Within PET-OMat-S (machine-learned potential), K2WBrCl5 (space group I4mm) is found to have a highest zone-center phonon frequency of the computed cell of 326.6 1/cm.

Within GGA-PBEsol, ThTi2O6 (space group C2/c) is found to have a calculated largest spacing between adjacent energy levels near the Fermi level of 3.240 eV and a calculated HOMO-LUMO energy gap ΔE_HL of 3.240 eV.

Within MACE-MPA-0+D3(BJ) (machine-learned potential), CdMnSe2 (space group R3m) is found to have an elastic modulus C44 of 8.36 GPa.

A (101) slab of Ni2TlSe2 (space group I4/mmm) (3.7-Å-thick slab) was studied in r²SCAN, where its DOS near E_F (about ±0.2 eV) equals 0.702 states/eV per atom.